Computed values

L11 PtCu
functional: vdW-DF-cx
mean atomic volume: 14 Å^3/atom